Calculated properties

- OH-terminated α-cristobalite SiO2(101) with 4.9 single Si-OH groups per nm², band of the O-H stretch of OH bonded to Si (2 modes per cell) at the reacting site after the step O-SiMe3* + WF6 → O-WF5* + SiMe3F (earlier: SiMe3(NMe2) binds at O-H and loses NMe2 as HNMe2), slab model with a cell area of 1.6 nm²: r2SCAN+rVV10 (remark: the product may have lower forms) ⟨d⟩ of the stretching bonds 0.961 Å, longitudinal interatomic force constant (Cartesian IFC) of the bond 50.0 eV/Å²